DFT results

Mo impurity at the Σ7 (21-30)[0001] symmetric tilt grain boundary in hexagonal close-packed Ru, replacing ruthenium 1.1 Å from the grain-boundary plane, one solute atom for every 0.61 nm²
functional: r²SCAN
remark: this method missed its lab check
segregation energy ΔE_seg from a bulk Ru substitutional site (negative if bound): -0.26 eV